rhombohedral PdSi12As6 in R-3, temperature: 300; r²SCAN; max. principal κL (300 K, BTE, r2SCAN) 3.52 W/(m K); isotropic average of the lattice thermal conductivity tensor at 300 K without isotopic disorder (phonon Boltzmann equation, r2SCAN meta-GGA) 2.54 W/(m K); four-phonon (4ph) share of scattering among the phonons responsible for heat transport at 300 K from the Peierls–Boltzmann equation in r2SCAN 18.9 %; phonon mean free path at which the normalized cumulative κL reaches 0.5 (BTE with r2SCAN, T = 300 K) 8.9 nm; κL along a at 300 K (BTE, r2SCAN) 3.52 W/(m K); b-axis lattice thermal conductivity at 300 K from the Boltzmann transport equation with r2SCAN 3.52 W/(m K)
Si2TeS3 in P2221; r²SCAN+rVV10; max. principal κL (300 K, BTE, r2SCAN) 4.48 W/(m K)
tetragonal Cs2PbSi in P-42c, temperature: 300; r²SCAN; max. principal κL (300 K, BTE, r2SCAN) 0.21 W/(m K); isotropic average of the lattice thermal conductivity tensor at 300 K without isotopic disorder (phonon Boltzmann equation, r2SCAN meta-GGA) 0.20 W/(m K); four-phonon (4ph) share of scattering among the phonons responsible for heat transport at 300 K from the Peierls–Boltzmann equation in r2SCAN 9.3 %; phonon mean free path at which the normalized cumulative κL reaches 0.5 (BTE with r2SCAN, T = 300 K) 19.7 nm; κL along a at 300 K (BTE, r2SCAN) 0.19 W/(m K); b-axis lattice thermal conductivity at 300 K from the Boltzmann transport equation with r2SCAN 0.19 W/(m K)
monoclinic PbGeS2 in P21/c, temperature: 300; r²SCAN+rVV10; max. principal κL (300 K, BTE, r2SCAN) 1.77 W/(m K); isotropic average of the lattice thermal conductivity tensor at 300 K without isotopic disorder (phonon Boltzmann equation, r2SCAN meta-GGA) 1.29 W/(m K); four-phonon (4ph) share of scattering among the phonons responsible for heat transport at 300 K from the Peierls–Boltzmann equation in r2SCAN 9.0 %; phonon mean free path at which the normalized cumulative κL reaches 0.5 (BTE with r2SCAN, T = 300 K) 16.1 nm; κL along a at 300 K (BTE, r2SCAN) 1.23 W/(m K); b-axis lattice thermal conductivity at 300 K from the Boltzmann transport equation with r2SCAN 0.85 W/(m K)
monoclinic AgGa2Si2As5 in C2, temperature: 300, grain: 50; r²SCAN; max. principal κL (300 K, BTE, r2SCAN) 8.42 W/(m K); isotropic average of the lattice thermal conductivity tensor at 300 K without isotopic disorder (phonon Boltzmann equation, r2SCAN meta-GGA) 8.37 W/(m K); four-phonon (4ph) share of scattering among the phonons responsible for heat transport at 300 K from the Peierls–Boltzmann equation in r2SCAN 9.1 %; phonon mean free path at which the normalized cumulative κL reaches 0.5 (BTE with r2SCAN, T = 300 K) 234.7 nm; κL along a at 300 K (BTE, r2SCAN) 8.29 W/(m K); b-axis lattice thermal conductivity at 300 K from the Boltzmann transport equation with r2SCAN 8.29 W/(m K)
YInO3 in P63cm; r²SCAN; max. principal κL (300 K, BTE, r2SCAN) 13.32 W/(m K)
tetragonal ZnBeTe2 in I-42d, temperature: 300; r²SCAN; max. principal κL (300 K, BTE, r2SCAN) 16.31 W/(m K); isotropic average of the lattice thermal conductivity tensor at 300 K without isotopic disorder (phonon Boltzmann equation, r2SCAN meta-GGA) 16.89 W/(m K); four-phonon (4ph) share of scattering among the phonons responsible for heat transport at 300 K from the Peierls–Boltzmann equation in r2SCAN 9.2 %; phonon mean free path at which the normalized cumulative κL reaches 0.5 (BTE with r2SCAN, T = 300 K) 184.1 nm; κL along a at 300 K (BTE, r2SCAN) 16.31 W/(m K); b-axis lattice thermal conductivity at 300 K from the Boltzmann transport equation with r2SCAN 16.31 W/(m K)
zincblende MgSe; r²SCAN+rVV10; max. principal κL (300 K, BTE, r2SCAN) 25.40 W/(m K)
OsMo2Te4 in P-1, temperature: 300; r²SCAN+rVV10; max. principal κL (300 K, BTE, r2SCAN) 7.89 W/(m K); isotropic average of the lattice thermal conductivity tensor at 300 K without isotopic disorder (phonon Boltzmann equation, r2SCAN meta-GGA) 7.57 W/(m K); four-phonon (4ph) share of scattering among the phonons responsible for heat transport at 300 K from the Peierls–Boltzmann equation in r2SCAN 1.9 %; phonon mean free path at which the normalized cumulative κL reaches 0.5 (BTE with r2SCAN, T = 300 K) 160.9 nm; κL along a at 300 K (BTE, r2SCAN) 7.38 W/(m K); b-axis lattice thermal conductivity at 300 K from the Boltzmann transport equation with r2SCAN 7.47 W/(m K)
rhombohedral Ag3Cd3Ga11Te20 in R3; r²SCAN+rVV10; max. principal κL (300 K, BTE, r2SCAN) 1.00 W/(m K)
ilmenite-type LiNbO3 in R-3; r²SCAN; max. principal κL (300 K, BTE, r2SCAN) 3.21 W/(m K)
GeSiO4 in Cmmm, temperature: 300; r²SCAN; max. principal κL (300 K, BTE, r2SCAN) 68.51 W/(m K); isotropic average of the lattice thermal conductivity tensor at 300 K without isotopic disorder (phonon Boltzmann equation, r2SCAN meta-GGA) 54.96 W/(m K); four-phonon (4ph) share of scattering among the phonons responsible for heat transport at 300 K from the Peierls–Boltzmann equation in r2SCAN 2.3 %; phonon mean free path at which the normalized cumulative κL reaches 0.5 (BTE with r2SCAN, T = 300 K) 64.1 nm; κL along a at 300 K (BTE, r2SCAN) 48.34 W/(m K); b-axis lattice thermal conductivity at 300 K from the Boltzmann transport equation with r2SCAN 40.88 W/(m K)
beta-Mg3As2 in P-3m1, temperature: 300; r²SCAN+rVV10; max. principal κL (300 K, BTE, r2SCAN) 2.48 W/(m K); isotropic average of the lattice thermal conductivity tensor at 300 K without isotopic disorder (phonon Boltzmann equation, r2SCAN meta-GGA) 2.28 W/(m K); four-phonon (4ph) share of scattering among the phonons responsible for heat transport at 300 K from the Peierls–Boltzmann equation in r2SCAN 13.3 %; phonon mean free path at which the normalized cumulative κL reaches 0.5 (BTE with r2SCAN, T = 300 K) 10.2 nm; κL along a at 300 K (BTE, r2SCAN) 2.15 W/(m K); b-axis lattice thermal conductivity at 300 K from the Boltzmann transport equation with r2SCAN 2.15 W/(m K)
CdGe6Te7 in R3m; r²SCAN+rVV10; max. principal κL (300 K, BTE, r2SCAN) 1.70 W/(m K)
tetragonal CuAlSi2As4 in I-4, temperature: 300; r²SCAN; max. principal κL (300 K, BTE, r2SCAN) 32.52 W/(m K); isotropic average of the lattice thermal conductivity tensor at 300 K without isotopic disorder (phonon Boltzmann equation, r2SCAN meta-GGA) 32.21 W/(m K); four-phonon (4ph) share of scattering among the phonons responsible for heat transport at 300 K from the Peierls–Boltzmann equation in r2SCAN 11.2 %; phonon mean free path at which the normalized cumulative κL reaches 0.5 (BTE with r2SCAN, T = 300 K) 370.4 nm; κL along a at 300 K (BTE, r2SCAN) 32.52 W/(m K); b-axis lattice thermal conductivity at 300 K from the Boltzmann transport equation with r2SCAN 32.52 W/(m K)
orthorhombic BaSrCu4O8 in Cmmm, temperature: 300; r²SCAN; max. principal κL (300 K, BTE, r2SCAN) 27.02 W/(m K); isotropic average of the lattice thermal conductivity tensor at 300 K without isotopic disorder (phonon Boltzmann equation, r2SCAN meta-GGA) 11.73 W/(m K); four-phonon (4ph) share of scattering among the phonons responsible for heat transport at 300 K from the Peierls–Boltzmann equation in r2SCAN 10.4 %; phonon mean free path at which the normalized cumulative κL reaches 0.5 (BTE with r2SCAN, T = 300 K) 15.7 nm; κL along a at 300 K (BTE, r2SCAN) 27.02 W/(m K); b-axis lattice thermal conductivity at 300 K from the Boltzmann transport equation with r2SCAN 4.59 W/(m K)
monoclinic CsKPdC2 in C2/m, temperature: 300; r²SCAN; max. principal κL (300 K, BTE, r2SCAN) 9.79 W/(m K); isotropic average of the lattice thermal conductivity tensor at 300 K without isotopic disorder (phonon Boltzmann equation, r2SCAN meta-GGA) 3.93 W/(m K); four-phonon (4ph) share of scattering among the phonons responsible for heat transport at 300 K from the Peierls–Boltzmann equation in r2SCAN 22.3 %; phonon mean free path at which the normalized cumulative κL reaches 0.5 (BTE with r2SCAN, T = 300 K) 10.6 nm; κL along a at 300 K (BTE, r2SCAN) 0.98 W/(m K); b-axis lattice thermal conductivity at 300 K from the Boltzmann transport equation with r2SCAN 0.92 W/(m K)
trigonal MgZnO2 in P3m1, temperature: 300; r²SCAN; max. principal κL (300 K, BTE, r2SCAN) 50.03 W/(m K); isotropic average of the lattice thermal conductivity tensor at 300 K without isotopic disorder (phonon Boltzmann equation, r2SCAN meta-GGA) 49.18 W/(m K); four-phonon (4ph) share of scattering among the phonons responsible for heat transport at 300 K from the Peierls–Boltzmann equation in r2SCAN 6.9 %; phonon mean free path at which the normalized cumulative κL reaches 0.5 (BTE with r2SCAN, T = 300 K) 80.1 nm; κL along a at 300 K (BTE, r2SCAN) 50.03 W/(m K); b-axis lattice thermal conductivity at 300 K from the Boltzmann transport equation with r2SCAN 50.03 W/(m K)
monoclinic AgGaTeS in Cc, temperature: 300; r²SCAN; max. principal κL (300 K, BTE, r2SCAN) 1.29 W/(m K); isotropic average of the lattice thermal conductivity tensor at 300 K without isotopic disorder (phonon Boltzmann equation, r2SCAN meta-GGA) 1.06 W/(m K); four-phonon (4ph) share of scattering among the phonons responsible for heat transport at 300 K from the Peierls–Boltzmann equation in r2SCAN 21.4 %; phonon mean free path at which the normalized cumulative κL reaches 0.5 (BTE with r2SCAN, T = 300 K) 43.9 nm; κL along a at 300 K (BTE, r2SCAN) 1.11 W/(m K); b-axis lattice thermal conductivity at 300 K from the Boltzmann transport equation with r2SCAN 0.95 W/(m K)
Cs7LiPb8 in Pa-3, temperature: 300; r²SCAN+rVV10; max. principal κL (300 K, BTE, r2SCAN) 0.12 W/(m K); isotropic average of the lattice thermal conductivity tensor at 300 K without isotopic disorder (phonon Boltzmann equation, r2SCAN meta-GGA) 0.12 W/(m K); four-phonon (4ph) share of scattering among the phonons responsible for heat transport at 300 K from the Peierls–Boltzmann equation in r2SCAN 16.0 %; phonon mean free path at which the normalized cumulative κL reaches 0.5 (BTE with r2SCAN, T = 300 K) 7.1 nm; κL along a at 300 K (BTE, r2SCAN) 0.12 W/(m K); b-axis lattice thermal conductivity at 300 K from the Boltzmann transport equation with r2SCAN 0.12 W/(m K)
monoclinic HgZn2Be7Te10 in C2; r²SCAN+rVV10; max. principal κL (300 K, BTE, r2SCAN) 7.35 W/(m K)
tetragonal Li3La2BiTe2O12 in I4122, temperature: 300; r²SCAN; max. principal κL (300 K, BTE, r2SCAN) 1.24 W/(m K); isotropic average of the lattice thermal conductivity tensor at 300 K without isotopic disorder (phonon Boltzmann equation, r2SCAN meta-GGA) 1.18 W/(m K); four-phonon (4ph) share of scattering among the phonons responsible for heat transport at 300 K from the Peierls–Boltzmann equation in r2SCAN 15.8 %; phonon mean free path at which the normalized cumulative κL reaches 0.5 (BTE with r2SCAN, T = 300 K) 12.3 nm; κL along a at 300 K (BTE, r2SCAN) 1.13 W/(m K); b-axis lattice thermal conductivity at 300 K from the Boltzmann transport equation with r2SCAN 1.13 W/(m K)
α-NaAlO2, temperature: 300, grain: 20; r²SCAN; max. principal κL (300 K, BTE, r2SCAN) 27.83 W/(m K); isotropic average of the lattice thermal conductivity tensor at 300 K without isotopic disorder (phonon Boltzmann equation, r2SCAN meta-GGA) 22.99 W/(m K); four-phonon (4ph) share of scattering among the phonons responsible for heat transport at 300 K from the Peierls–Boltzmann equation in r2SCAN 6.6 %; phonon mean free path at which the normalized cumulative κL reaches 0.5 (BTE with r2SCAN, T = 300 K) 14.4 nm; κL along a at 300 K (BTE, r2SCAN) 27.83 W/(m K); b-axis lattice thermal conductivity at 300 K from the Boltzmann transport equation with r2SCAN 27.83 W/(m K)
triclinic CsInSi7Te12 in P1, temperature: 300; r²SCAN; max. principal κL (300 K, BTE, r2SCAN) 0.19 W/(m K); isotropic average of the lattice thermal conductivity tensor at 300 K without isotopic disorder (phonon Boltzmann equation, r2SCAN meta-GGA) 0.17 W/(m K); four-phonon (4ph) share of scattering among the phonons responsible for heat transport at 300 K from the Peierls–Boltzmann equation in r2SCAN 31.8 %; phonon mean free path at which the normalized cumulative κL reaches 0.5 (BTE with r2SCAN, T = 300 K) 6.8 nm; κL along a at 300 K (BTE, r2SCAN) 0.16 W/(m K); b-axis lattice thermal conductivity at 300 K from the Boltzmann transport equation with r2SCAN 0.18 W/(m K)